According to r²SCAN molecular dynamics, the recoil ejection of Si from the surface of α-cristobalite SiO2(101) with 4.9 F per nm², then modified (O replaced by 2 F: 0.6 per nm²) (kick along the outward normal to the Si atom and not to its ligands, which has 2 Si-O and 2 Si-F bonds to the surface or its ligands and lies 1.00 Å below the highest atom, 1.63 nm² cell at 0 K, one trajectory after a recoil of 20.26 eV, the departing fragment being the kicked atoms with any ligands that hung on them, less any that have broken away) has a peak retarding force on the leaving fragment of 7.98 eV/Å and a rise of the departing fragment at the greatest force of 0.32 Å. At the r²SCAN molecular dynamics level, the recoil ejection of HfCl from the surface of reconstructed, initially unterminated m-HfO2(001) with 2 Cl substituting for each O (2.8 per nm²) (outward-normal kick to the whole HfCl group incl. shared ligands, 4 Hf-O, 1 Hf-Cl and 1 Cl-Hf bonds to the surface, Hf 3.39 Å below the highest atom, 1.06 nm² cell, 0 K, one trajectory, 17.78 eV recoil, departing fragment = kicked atoms plus ligands that stayed on them, minus any that broke away) (remark: may be off, as the trajectory didn't conserve energy well) shows a peak retarding force on the leaving fragment of 7.83 eV/Å and a rise of the departing fragment at the greatest force of 0.83 Å.